Calculated properties

* LiScSe<sub>2</sub> (R-3m): an optimally tuned hybrid (PBE-based) tuned fraction of short-range exact exchange 33.8 %, spread of the Wannier function used for tuning 2.45 Å²
* Mg<sub>2</sub>RuH<sub>6</sub> (R-3): an optimally tuned hybrid (PBE-based) tuned fraction of short-range exact exchange 17.1 %, spread of the Wannier function used for tuning 1.60 Å²
* Ge2ICl7 (Cm): an optimally tuned hybrid (PBE-based) tuned fraction of short-range exact exchange 45.8 %, spread of the Wannier function used for tuning 5.47 Å²
* Cs<sub>2</sub>SrP<sub>6</sub> (P6/m): an optimally tuned hybrid (PBE-based) tuned fraction of short-range exact exchange 17.2 %, spread of the Wannier function used for tuning 4.33 Å²
* TlGeBrF<sub>2</sub> (P2<sub>1</sub>/m): an optimally tuned hybrid (PBE-based) tuned fraction of short-range exact exchange 37.3 %, spread of the Wannier function used for tuning 1.99 Å²
* CaSnN2 (R-3m): an optimally tuned hybrid (PBE-based) tuned fraction of short-range exact exchange 15.3 %, spread of the Wannier function used for tuning 1.96 Å²
* Sr<sub>3</sub>PbSe<sub>4</sub> (I4/mmm): an optimally tuned hybrid (PBE-based) tuned fraction of short-range exact exchange 30.8 %, spread of the Wannier function used for tuning 5.18 Å²
* cubic cadmium peroxide: an optimally tuned hybrid (PBE-based) tuned fraction of short-range exact exchange 24.9 %, spread of the Wannier function used for tuning 0.89 Å²
* demicheleite-(Cl) (bismuth sulfochloride): an optimally tuned hybrid (PBE-based) tuned fraction of short-range exact exchange 21.0 %, spread of the Wannier function used for tuning 3.55 Å²
* magnesium tungstate (C2/m): an optimally tuned hybrid (PBE-based) tuned fraction of short-range exact exchange 25.8 %, spread of the Wannier function used for tuning 1.06 Å²
* TiLi2GeB2O8 (#82): an optimally tuned hybrid (PBE-based) tuned fraction of short-range exact exchange 32.0 %, spread of the Wannier function used for tuning 1.82 Å²
* K<sub>2</sub>PtP<sub>2</sub> (Cmcm): an optimally tuned hybrid (PBE-based) tuned fraction of short-range exact exchange 19.6 %, spread of the Wannier function used for tuning 1.33 Å²
* BiI<sub>2</sub>Cl (Immm): an optimally tuned hybrid (PBE-based) tuned fraction of short-range exact exchange 35.9 %, spread of the Wannier function used for tuning 2.34 Å²
* InAlO2 (I-42d): an optimally tuned hybrid (PBE-based) tuned fraction of short-range exact exchange 42.1 %, spread of the Wannier function used for tuning 2.57 Å²
* ordered Cd<sub>0.5</sub>Zn<sub>0.5</sub>Se (R3m): an optimally tuned hybrid (PBE-based) tuned fraction of short-range exact exchange 34.1 %, spread of the Wannier function used for tuning 3.02 Å²
* LiCa<sub>3</sub>NbN<sub>4</sub> (P-1): an optimally tuned hybrid (PBE-based) tuned fraction of short-range exact exchange 15.3 %, spread of the Wannier function used for tuning 2.00 Å²